DFT results

harmonic transition-state theory on optB88-vdW//rev-vdW-DF2 run on isomerization of the cyclic adsorbate cyclo[CCH(O)CH2CH2CCHCHCH]* to ring-opened CCHCHCHCCH2CH2CHO* on Rh(111) (remark: the same calculation in rev-vdW-DF2 missed its lab check on barriers) finished: 200 °C forward rate constant, log10(k/s⁻¹) = 5.7, 300 °C forward rate constant, log10(k/s⁻¹) = 7.1, 400 °C forward rate constant, log10(k/s⁻¹) = 8.1, 300 °C reverse rate constant, log10(k/s⁻¹) = 6.2
harmonic transition-state theory on optB88-vdW//rev-vdW-DF2 run on dissociation of adsorbed SiN into adsorbed N and Si on Al/Sc-terminated Al3Sc(111) (remark: the same calculation in rev-vdW-DF2 missed its lab check on barriers) finished: 200 °C forward rate constant, log10(k/s⁻¹) = 3.9, 300 °C forward rate constant, log10(k/s⁻¹) = 5.4, 400 °C forward rate constant, log10(k/s⁻¹) = 6.5, log10 of the backward rate constant in site⁻¹ s⁻¹ at 300 °C and unit coverages = 3.6
harmonic transition-state theory on rev-vdW-DF2 run on BHOH* → BH* + OH* on W(110) (remark: this method missed its lab check on barriers) finished: 200 °C forward rate constant, log10(k/s⁻¹) = 2.7, 300 °C forward rate constant, log10(k/s⁻¹) = 4.4, 400 °C forward rate constant, log10(k/s⁻¹) = 5.6, log10 of the backward rate constant in site⁻¹ s⁻¹ at 300 °C and unit coverages = 3.6
harmonic transition-state theory on RPBE//rev-vdW-DF2 run on reaction Cu(iPr-amd)* → Cu(CH3CH(CH2)NC(CH3)NCH(CH3)CH3)* + H* on Al-terminated θ-CuAl2(001) precovered with 6.6 CH3 per nm², 1.83 nm² cell, iPr-amd: N,N'-diisopropylacetamidinate (remark: the surface itself rearranges; the layer rearranges into a higher form than its reference, and a lower one may exist; may be too fast, as any rise to the separated fragments isn't counted) finished: 200 °C forward rate constant, log10(k/s⁻¹) = -6.5, 300 °C forward rate constant, log10(k/s⁻¹) = -3.2, 400 °C forward rate constant, log10(k/s⁻¹) = -0.8, log10 of the reactive sticking coefficient at 300 °C, neglecting site blocking by the layer = -23.0
harmonic transition-state theory on RPBE//rev-vdW-DF2 run on Al(CH3CH(CH2)CH3)(CH3O)(ad) dissociation to Al(CH3O)(ad) + CH3CH(CH2)CH3(ad) over Al3Ta(110) (Al termination) (remark: no saddle, and the path may rise further) finished: 200 °C forward rate constant, log10(k/s⁻¹) = 2.6, 300 °C forward rate constant, log10(k/s⁻¹) = 4.5, 400 °C forward rate constant, log10(k/s⁻¹) = 5.8, log10 of the backward rate constant in site⁻¹ s⁻¹ at 300 °C and unit coverages = 12.1
harmonic transition-state theory on optB88-vdW//rev-vdW-DF2 run on elementary step CH3C(CH3)N* + * → CH3C(CH2)N* + H* on Ni(111) (remark: the same calculation in rev-vdW-DF2 missed its lab check on barriers) finished: 200 °C forward rate constant, log10(k/s⁻¹) = 3.9, 300 °C forward rate constant, log10(k/s⁻¹) = 5.4, 400 °C forward rate constant, log10(k/s⁻¹) = 6.4, log10 of the backward rate constant in site⁻¹ s⁻¹ at 300 °C and unit coverages = 6.9
harmonic transition-state theory on RPBE//rev-vdW-DF2 run on *SiBrCl3 → *SiCl3 + *Br on C54-TiSi2(111) (Si-terminated) (remark: the reactant is unbound in this method, so this means little) finished: 200 °C forward rate constant, log10(k/s⁻¹) = 5.1, 300 °C forward rate constant, log10(k/s⁻¹) = 6.4, 400 °C forward rate constant, log10(k/s⁻¹) = 7.3
harmonic transition-state theory on r²SCAN+rVV10//rev-vdW-DF2 run on the reaction Co(tmeda)Cl2* + H* → Co(tmeda)Cl* + HCl* on Al/Co-terminated CoAl(110), tmeda: tetramethylethylenediamine (remark: the same calculation in rev-vdW-DF2 missed its lab check on barriers; the energy of spin polarization is rev-vdW-DF2's; may be too high, as its change with spin is borrowed; only an estimate, as no saddle converged; the slab's lower magnetic state isn't used) finished: log10(k_f/s⁻¹) at 200 °C, per site at unit coverages = -1.2, log10(k_f/s⁻¹) at 300 °C, per site at unit coverages = 1.3, log10(k_f/s⁻¹) at 400 °C, per site at unit coverages = 3.1, log10 of the backward rate constant in site⁻¹ s⁻¹ at 300 °C and unit coverages = 10.7
harmonic transition-state theory on rev-vdW-DF2 run on elementary step HCOO* + * → CO2* + H* on Cu(111) (remark: this method missed its lab check on barriers) finished: 200 °C forward rate constant, log10(k/s⁻¹) = 3.5, 300 °C forward rate constant, log10(k/s⁻¹) = 5.3, 400 °C forward rate constant, log10(k/s⁻¹) = 6.6, log10 of the backward rate constant in site⁻¹ s⁻¹ at 300 °C and unit coverages = 4.7
harmonic transition-state theory on RPBE//rev-vdW-DF2 run on elementary step BHF2* + * → BHF* + F* on Mo(110) finished: 200 °C forward rate constant, log10(k/s⁻¹) = 10.0, 300 °C forward rate constant, log10(k/s⁻¹) = 10.5, 400 °C forward rate constant, log10(k/s⁻¹) = 10.9, log10 of the backward rate constant in site⁻¹ s⁻¹ at 300 °C and unit coverages = 6.9, reactive sticking coefficient at 300 °C (log10) = -1.9
harmonic transition-state theory on RPBE//rev-vdW-DF2 run on bond-breaking step that turns adsorbed CHNH into adsorbed CNH plus hydrogen adatom on Co/Si-terminated CoSi(100) finished: 200 °C forward rate constant, log10(k/s⁻¹) = 7.0, 300 °C forward rate constant, log10(k/s⁻¹) = 8.3, 400 °C forward rate constant, log10(k/s⁻¹) = 9.3, log10 of the backward rate constant in site⁻¹ s⁻¹ at 300 °C and unit coverages = 6.5
harmonic transition-state theory on rev-vdW-DF2 run on reaction Ru(CH2CHCHCH2)(PhEt)* → Ru(PhEt)* + CH2CHCHCH2* on Ru(0001) precovered with 10.1 H per nm², 1.59 nm² cell, PhEt: ethylbenzene (remark: this method missed its lab check on clean surfaces' barriers; the barrier may be far too high, as the path may not begin at the reactant's lowest pose; the search may have missed a lower arrangement of the layer; the saddle is mainly another motion than the bond's breaking; may be too fast, as any rise to the separated fragments isn't counted) finished: 200 °C forward rate constant, log10(k/s⁻¹) = -4.3, 300 °C forward rate constant, log10(k/s⁻¹) = -1.0, 400 °C forward rate constant, log10(k/s⁻¹) = 1.3, log10 of the reactive sticking coefficient at 300 °C, neglecting site blocking by the layer = 0.0
harmonic transition-state theory on rev-vdW-DF2 run on dissociation of adsorbed Al(CH3CH(CH2)CH3)2(Cp) into adsorbed Al(CH3CH(CH2)CH3)2 and adsorbed Cp on Al/Ir-terminated IrAl(110) (remark: this method missed its lab check on barriers) finished: 200 °C forward rate constant, log10(k/s⁻¹) = 10.4, 300 °C forward rate constant, log10(k/s⁻¹) = 11.0, 400 °C forward rate constant, log10(k/s⁻¹) = 11.4, log10 of the backward rate constant in site⁻¹ s⁻¹ at 300 °C and unit coverages = 9.0, reactive sticking coefficient at 300 °C (log10) = 0.0
harmonic transition-state theory on rev-vdW-DF2 run on Al(CH3CH(CH3)O)I2* → Al(CH3CH(CH3)O)I* + I* on the Al-terminated Al3Ti(110) surface (remark: this method missed its lab check on barriers) finished: 200 °C forward rate constant, log10(k/s⁻¹) = 11.1, 300 °C forward rate constant, log10(k/s⁻¹) = 11.3, 400 °C forward rate constant, log10(k/s⁻¹) = 11.5, log10 of the backward rate constant in site⁻¹ s⁻¹ at 300 °C and unit coverages = 12.6, reactive sticking coefficient at 300 °C (log10) = 0.0
harmonic transition-state theory on RPBE//rev-vdW-DF2 run on reaction Al(Me-amd)(C2H5)2* → Al(C2H5)2* + Me-amd* on Al-terminated RuAl(100), Me-amd: N,N'-dimethylacetamidinate finished: 200 °C forward rate constant, log10(k/s⁻¹) = 9.5, 300 °C forward rate constant, log10(k/s⁻¹) = 10.2, 400 °C forward rate constant, log10(k/s⁻¹) = 10.7, log10 of the backward rate constant in site⁻¹ s⁻¹ at 300 °C and unit coverages = 4.7, reactive sticking coefficient at 300 °C (log10) = -13.0
harmonic transition-state theory on rev-vdW-DF2 run on SiHCl3(ads) → SiCl3(ads) + H(ads) on TiSi(210) (Si termination, b < c < a setting) (remark: this method missed its lab check on barriers) finished: 200 °C forward rate constant, log10(k/s⁻¹) = 12.9, 300 °C forward rate constant, log10(k/s⁻¹) = 12.9, 400 °C forward rate constant, log10(k/s⁻¹) = 12.9, log10 of the backward rate constant in site⁻¹ s⁻¹ at 300 °C and unit coverages = 9.3, reactive sticking coefficient at 300 °C (log10) = 0.0
harmonic transition-state theory on r²SCAN+rVV10//rev-vdW-DF2 run on elementary step CCNH2* + * → CNH2* + C* on Co(0001) (remark: the same calculation in rev-vdW-DF2 missed its lab check on barriers) finished: 200 °C forward rate constant, log10(k/s⁻¹) = -1.8, 300 °C forward rate constant, log10(k/s⁻¹) = 0.7, 400 °C forward rate constant, log10(k/s⁻¹) = 2.5, log10 of the backward rate constant in site⁻¹ s⁻¹ at 300 °C and unit coverages = 6.5
harmonic transition-state theory on r²SCAN+rVV10//rev-vdW-DF2 run on the reaction NH2N* → NHN* + H* on Hf/N-terminated HfN(100) (remark: the same calculation in rev-vdW-DF2 missed its lab check on barriers; the program warned about an electronic state) finished: 200 °C forward rate constant, log10(k/s⁻¹) = 6.3, 300 °C forward rate constant, log10(k/s⁻¹) = 7.5, 400 °C forward rate constant, log10(k/s⁻¹) = 8.4, log10 of the backward rate constant in site⁻¹ s⁻¹ at 300 °C and unit coverages = -0.3
harmonic transition-state theory on r²SCAN+rVV10//rev-vdW-DF2 run on decomposition of adsorbed IrF to Ir and F adatoms on Ir(111) precovered with 3.9 × 10¹⁴ C atoms/cm², 1.03 nm² cell (remark: the same calculation in rev-vdW-DF2 missed its lab check on clean surfaces' barriers; the saddle has no imaginary mode on a rigid slab; the layer rearranges into a higher form than its reference, and a lower one may exist; the search may have missed a lower arrangement of the layer) finished: 200 °C forward rate constant, log10(k/s⁻¹) = -6.7, 300 °C forward rate constant, log10(k/s⁻¹) = -3.4, 400 °C forward rate constant, log10(k/s⁻¹) = -1.1, log10 of the backward rate constant in site⁻¹ s⁻¹ at 300 °C and unit coverages = 9.0
harmonic transition-state theory on r²SCAN+rVV10//rev-vdW-DF2 run on fragmentation of surface-bound CH2NC into CH2 and CN adsorbates on NiSi(010) (Ni and Si in the terminating layer, unit cell edges b < a < c) (remark: the same calculation in rev-vdW-DF2 missed its lab check on barriers) finished: 200 °C forward rate constant, log10(k/s⁻¹) = 2.5, 300 °C forward rate constant, log10(k/s⁻¹) = 4.5, 400 °C forward rate constant, log10(k/s⁻¹) = 5.9, log10 of the backward rate constant in site⁻¹ s⁻¹ at 300 °C and unit coverages = -1.8
harmonic transition-state theory on RPBE//rev-vdW-DF2 run on reaction MoH2Cp2* → MoH2(Cp)* + (Cp)* on Si-terminated hexagonal MoSi2(10-11) (remark: DFT didn't follow the whole path) finished: 200 °C forward rate constant, log10(k/s⁻¹) = 2.3, 300 °C forward rate constant, log10(k/s⁻¹) = 4.3, 400 °C forward rate constant, log10(k/s⁻¹) = 5.7, log10 of the backward rate constant in site⁻¹ s⁻¹ at 300 °C and unit coverages = -8.0, reactive sticking coefficient at 300 °C (log10) = -13.5
harmonic transition-state theory on optB88-vdW//rev-vdW-DF2 run on CH2NH2(ads) → CH2(ads) + NH2(ads) on Mo3Si(110) with Si termination (remark: the same calculation in rev-vdW-DF2 missed its lab check on barriers) finished: 200 °C forward rate constant, log10(k/s⁻¹) = 2.0, 300 °C forward rate constant, log10(k/s⁻¹) = 4.0, 400 °C forward rate constant, log10(k/s⁻¹) = 5.5, log10 of the backward rate constant in site⁻¹ s⁻¹ at 300 °C and unit coverages = 1.2
harmonic transition-state theory on rev-vdW-DF2 run on SiClI2_ads → SiI2_ads + Cl_ads on silicon-terminated TaSi2(10-12) (remark: this method missed its lab check on barriers) finished: 200 °C forward rate constant, log10(k/s⁻¹) = 9.0, 300 °C forward rate constant, log10(k/s⁻¹) = 9.7, 400 °C forward rate constant, log10(k/s⁻¹) = 10.1, log10 of the backward rate constant in site⁻¹ s⁻¹ at 300 °C and unit coverages = 8.2
harmonic transition-state theory on RPBE//rev-vdW-DF2 run on MoO2NCl_ads + H_ads → MoO2N_ads + HCl_ads on Mo2N(001) (β phase, Mo/N-terminated) (remark: the program warned about an electronic state; only an estimate, as no saddle converged) finished: log10(k_f/s⁻¹) at 200 °C, per site at unit coverages = -3.6, log10(k_f/s⁻¹) at 300 °C, per site at unit coverages = -0.2, log10(k_f/s⁻¹) at 400 °C, per site at unit coverages = 2.1, log10 of the backward rate constant in site⁻¹ s⁻¹ at 300 °C and unit coverages = 13.1